First-principles data

When tetragonal MoCSi in I4mm (-1.6% biaxial strain in the (001) plane) is calculated with PBEsol, the a is 2.830 Å, the lattice parameter c is 8.347 Å, the calculated density is 6.758 g/cm3, the mean distance to the closest neighbouring atom is 2.259 Å, the shortest C nearest-neighbour distance is 2.167 Å and the longest C bond length in the first coordination shell is 2.167 Å. When monoclinic In₃AlAs₄ in Cm (+0.75% shear strain between [001] and [010]) is calculated with LDA, the energy difference ΔE with respect to the unstrained lattice is 0.155 meV/atom and the τ_shear is 0.259 GPa.